According to GLLB-SC, rhombohedral KNaBi2Te4 (potassium sodium bismuth telluride) (space group R-3m, No. 166) has a calculated Eg,dir − Eg (GLLB-SC) of 0.28 eV.
At the r2SCAN meta-GGA level, triclinic KCr22S36 (potassium chromium sulfide) (space group P-1, No. 2) shows an atomic volume of 19.9 Å³/atom.
At the HSEsol level, rhombohedral Zn15Ti16RuO48 (zinc titanium ruthenium oxide) (space group R3, No. 146) shows a calculated E_gap with SO coupling of 2.44 eV, a density of 5.41 g/cm3 and an energy above the lowest-energy combination of other phases of 23 meV per atom.
According to HSE06 hybrid DFT, orthorhombic zinc silicon phosphide (space group Pca21, No. 29) has a calculated band gap Eg of 2.18 eV. Experiment gives ZnSiP2 (chalcopyrite, I-42d) a band gap of 2.07 eV (pseudodirect).